[optB88-vdW//rev-vdW-DF2] the reaction Ru(C2H5)Cp(CO)2(g) + 14 H2O(g) → Ru(s) + 7 CO2(g) + 2 CO(g) + 19 H2(g) (remark: this method missed its lab check, putting depositions too far uphill): reaction energy without zero-point or thermal corrections = 7.42 eV, free energy change of the reaction at 200 °C, 1 bar of each gas = -2.89 eV, free energy change of the reaction at 300 °C, 1 bar of each gas = -4.32 eV, free energy change of the reaction at 400 °C, 1 bar of each gas = -5.79 eV
[RPBE//rev-vdW-DF2] reaction HfCpCl3(g) + 2 SiH3Cl(g) → HfSi(s) + 1/2 CpH(g) + SiCl2(g) + 5/4 C2H4(g) + 3 HCl(g) (remark: this method missed its lab check, putting depositions too far uphill): reaction energy without zero-point or thermal corrections = 4.74 eV, free energy change of the reaction at 200 °C, 1 bar of each gas = 2.99 eV, free energy change of the reaction at 300 °C, 1 bar of each gas = 2.61 eV, free energy change of the reaction at 400 °C, 1 bar of each gas = 2.25 eV